Calculated properties

formula; space group; theory; result
Y3PSe2; Immm; r²SCAN; "mean atoms-in-molecules (AIM) charge on Y 1.75 e; mean atoms-in-molecules (AIM) charge on P -2.14 e; mean atoms-in-molecules (AIM) charge on Se -1.56 e"
MoMnRuAl; F-43m; r²SCAN; "mean atoms-in-molecules (AIM) charge on Mo 0.26 e; mean atoms-in-molecules (AIM) charge on Mn 0.12 e; mean atoms-in-molecules (AIM) charge on Ru -1.86 e; mean atoms-in-molecules (AIM) charge on Al 1.49 e"